Computed values

At the GGA-PBEsol level, InGa<sub>3</sub>BAs<sub>5</sub> in R3m, #160 (remark: without LO-TO splitting) shows a highest zone-center phonon frequency of 611 cm⁻¹.
According to r²SCAN, Cd2Hg3S3Se2 in Imm2 (+2.4% biaxial strain in the (001) plane, other dimensions held) (remark: without LO-TO splitting) has a highest zone-center phonon frequency of 246 cm⁻¹.